Calculated properties

* monoclinic KLa2TaO6 in C2/m, S-for-O substitution (S_O) (site 1 of 4), substitution level 1/24: DFT-HSE06 substitutional energy 3.97 eV
* cubic SrYIr4 in F-43m, La-for-Sr substitution (La_Sr), substitution level 1/4: DFT-HSE06 DOS near EF (about ±0.4 eV) 0.562 states/eV per atom
* tetragonal NdCoSi3 in I4mm: DFT-PBEsol DOS near EF (about ±0.4 eV) 1.347 states/eV per atom, spin polarization near EF 75.38 %, maximum local spin moment 3.093 Bohr magnetons
* cubic U3As4 in I-43d: PBEsol+D3(BJ) DOS near EF (about ±0.4 eV) 2.110 states/eV per atom, spin polarization near EF 74.66 %, maximum local spin moment 1.714 Bohr magnetons; vs experimental value: ordered moment = 1.71 μB (Th3P4 type, for U)
* monoclinic SrMg5Te5Se in Cm: evGW0@r2SCAN calculated energy gap 2.06 eV
* rhombohedral Sb2Se2Te in R-3m, P-for-Sb substitution (P_Sb), substitution level 1/14: BEEF-vdW substitutional energy 0.60 eV
* Mn2FePtNi8 in Cm: PET-OMat-S (machine-learned potential) heat of formation -0.15 eV atom⁻¹
* orthorhombic ordered Sr0.5Ca0.5Ag2GeS4 in P222: DFT-HSE06 calculated energy gap 1.35 eV
* cubic ordered Sc2Cd0.5Zn0.5O4 in F-43m: DFT (LDA) calculated largest gap near EF 2.923 eV, calculated E_LUMO − E_HOMO 2.923 eV
* MgZn4Se5 in I-4, (100) surface, 13.5 Å film: BEEF-vdW (remark: doubtful: it includes the strain energy of another functional's geometry) E_surf 0.69 J m⁻²
* InGaAs2 in P-4m2, (100) surface, 10.4 Å film: r2SCAN+D3(BJ)-ATM electron affinity (EA) 4.02 eV
* hexagonal YNiZn4 in P-6m2: BEEF-vdW (remark: doubtful: it includes the strain energy of another functional's geometry) heat of formation -0.32 eV atom⁻¹
* orthorhombic Sc5Fe2Cu in Fmmm, neutral Sc-on-Cu antisite (Sc_Cu), supercell of 32 atoms: DFT-PBEsol DOS near EF (about ±0.4 eV) 1.223 states/eV per atom, spin polarization near EF -4.10 %, net μ_spin per cell 0.979 Bohr magnetons, maximum local spin moment 0.320 Bohr magnetons
* orthorhombic La5Ga2 in Ibam: WC calculated energy gap 0.00 eV
* rhombohedral Rh2Cu2Zn3(0001) surface in R-3m, 12.0 Å thick film: DFT-r2SCAN DOS near EF (about ±0.2 eV) 0.485 states/eV per atom
* monoclinic LaPd2Sn2 in C2/m: PET-OMat-S (machine-learned potential) (remark: without LO-TO splitting) maximum zone-center phonon frequency (no LO-TO splitting) 197 cm^-1
* CsZn4PAs2 in P4/mmm: WC DOS near EF (about ±0.4 eV) 0.091 states/eV per atom
* 2H-BaNiO3 in P63/mmc, Sc substituting for Ba, 1 in 6: DFT-r2SCAN net μ_spin per cell 1 Bohr magnetons, maximum local spin moment 0.836 Bohr magnetons
* Ta in Im-3m, Ni substituting for Ta, 1 in 32: mBEEF (remark: doubtful) DOS near EF (about ±0.4 eV) 1.226 states/eV per atom
* orthorhombic CaIrGa4(001) surface in Pmma, 20.7 Å thick film: DFT-r2SCAN work function φ 3.33 eV
* trigonal molybdenum monoarsenide in P3m1, neutral As interstitial (As_i), supercell of 36 atoms: DFT-r2SCAN DOS near EF (about ±0.4 eV) 0.445 states/eV per atom
* monoclinic Mg2CdHg4Te7 in Cm, neutral vacancy on the Hg sublattice (V_Hg) (site 1 of 4), 42 atoms per supercell, pure elements as reference: SevenNet-l3i5 (machine-learned potential) formation energy E_f 0.81 eV
* monoclinic Ge3Bi2S6 in Cm, Cl-for-S substitution (Cl_S) (site 3 of 6), substitution level 1/18: PET-OMat-S (machine-learned potential) (remark: doubtful: it includes the strain energy of another functional's geometry) substitutional energy -0.54 eV
* IrCoAl2, (110) film, about 10 Å thick, with Ge for the outermost Al: vdW-DF2 calculated energy gap 0.00 eV